pair of neutral N and Mo atoms in vacuum, classical trajectories on the repulsive branch of the lowest potential curve found, at the stated c.m. energy | scalar-relativistic PBE0 (remark: not checked against measurements) | momentum-transport cross section for collisions at 100 eV: 2.43 Å² | momentum-transport cross section for collisions at 300 eV: 1.52 Å² | momentum-transport cross section for collisions at 1000 eV: 0.740 Å² | momentum-transport cross section for collisions at 3000 eV: 0.329 Å²
gas-phase dissociative electron attachment e⁻ + InMe(OMe) → InMe + OCH3⁻ | ωB97M-V//ωB97X-D3(BJ) (remark: not checked against measurements) | minimum energy thermochemically required for the reaction at 0 K: 0.33 eV